We ran SevenNet-0 (machine-learned potential) on a Mn substitutional on Ni in LuNi2B2C (I4/mmm) (1 in every 10 substituted) and found that its substitution energy E_sub is 0.27 eV.
We ran HSE06@PBE on CaCdS2O8 (010) (Amm2) (thickness t = 6.9 Å) and found that its conduction band minimum below the vacuum level is 3.15 eV.
We ran PBE on Ta2NbC3 (100) (C2/m) (thickness t = 20.0 Å) and found that its calculated bandgap is 0.00 eV.
When ferroelectric LiTaO3 (11-20) (R3c) (thickness t = 5.1 Å) is calculated with HSE06@PBE, the IP is 7.52 eV.
We ran revPBE on a B substitutional on Si (site 3 of 3) in Si3C (Imm2) (1 in every 24 substituted) and found that its N(E) within ~0.4 eV of EF is 0.131 states/eV per atom.
We ran PBE on a 2D slab of TiSTe (P3m1) (1L nanosheet) and found that its N(E) within ~0.2 eV of EF is 0.418 states/eV per atom.
We ran r2SCAN+SOC on the (100) surface of beta-Sn (I41/amd) (8.7 Å film) and found that its N(E) within ~0.2 eV of EF is 0.511 states/eV per atom.
When a 2D slab of Bi2InSbS2Te4 (Pm) (1L nanosheet) is calculated with vdW-DF-cx (remark: doubtful), the IP is 5.27 eV.
We ran r²SCAN on the (100) surface of Ti2PtNiSi2 (Pmn21) (7.4 Å film) and found that its work function Φ is 4.57 eV.
We ran LDA on the (0001) surface of hcp Cu (P63/mmc) (8.3 Å film) and found that its surface energy per unit area is 2.18 J/m^2. In experiments on Cu (Fm-3m), the mean surface energy is 1.67 J/m² (near melting point).
When CaMgGe4O10 (P1) is calculated with r²SCAN (remark: doubtful), the hole effective mass (harmonic mean over directions) is 4.167 m₀.
When the (11-20) surface of BeGePAs (R3m) (5.7 Å film) is calculated with PBE, the avg. NN distance rNN is 2.231 Å, the slab thickness d between the centres of the outermost atoms is 4.306 Å and the shortest interatomic distance d_min is 2.148 Å.
When a neutral Hf vacancy (site 3 of 3) in TiHf3NbC5 (Cm) (30-atom host supercell, chemical potentials taken from the elemental phases) is calculated with PBEsol, the defect formation enthalpy ΔHf is 9.44 eV.
When GeSiAs2O (Cc) is calculated with PBE+D3(BJ) (remark: doubtful: it includes the strain energy of another functional's geometry), the formation energy from the elements is -0.51 eV atom⁻¹.
We ran HSE06@PBE on a 2D slab of CdCl2 (R-3m) (5 layers thick) and found that its conduction band minimum below the vacuum level is 3.95 eV.
We ran PBE on ZrTaC2 (11-20) (R-3m) (thickness t = 4.8 Å) (remark: doubtful: it includes the strain energy of another functional's geometry) and found that its surface energy per unit area is 3.48 J/m^2.
We ran PBE on a (111) thin film of Au (~7 Å thick, outermost Au replaced by Fe) and found that its magnetic moment per atom is 2.03 μB/atom.
We ran LDA on a Cd substitutional on In in InTe (P63/mmc) ((0001)-oriented, in-plane biaxial strain of -1.2%, 1 of 16 sites doped) (remark: doubtful: it includes the strain energy of another functional's geometry) and found that its substitution energy E_sub is 0.42 eV.
When ZrO2 (101) (P42/nmc) (thickness t = 8.8 Å) is calculated with r2SCAN+D3(BJ), the calculated minimum direct band gap is 4.354 eV. Measurements on ZrO2 (tetragonal, P42/nmc) find a smallest direct gap of 5.87 eV (film, nanostructure, 5 nm layers in Al2O3 nanolaminate, Al2O3 absorption subtracted, optical transmission and reflection).
When the (110) surface of tetragonal CrB (I41/amd) (4.1 Å film) is calculated with revPBE (remark: doubtful), the N(E) within ~0.2 eV of EF is 0.708 states/eV per atom.
We ran HSE06@PBE on Cd2SeTe (11-20) (P3m1) (thickness t = 8.9 Å) and found that its IP is 6.03 eV.
We ran PBE on HfZrN2 (010) (C2/m) (thickness t = 4.8 Å) and found that its work function Φ is 3.45 eV.
We ran optB88-vdW on IrCoGeSi (P21) and found that its calculated bandgap is 0.00 eV.
We ran PBE on a C substitutional on N in Zr3N4 (I41/amd) (1 in every 16 substituted) (remark: doubtful) and found that its total magnetic moment per cell is 0.441 Bohr magnetons and its maximum local spin moment is 0.138 Bohr magnetons.